Q: What does EV93 give for ordered MoS0.5Se1.5 (Pmm2)?
A: The calculated VBM–CBM gap is 0.81 eV.

Task: estimate the HSE result for ordered Sn0.5Si0.375Ge0.125 (P3m1) (-0.75% (0001) biaxial strain).
Answer: calculated VBM–CBM gap 0.82 eV

Q: What does GGA-PBEsol give for TaCo3 (R-3m)?
A: The calculated VBM–CBM gap is 0.00 eV.

Task: estimate the r2SCAN+SOC result for Hf5Hg4Al (P4/mmm).
Answer: calculated VBM–CBM gap 0.00 eV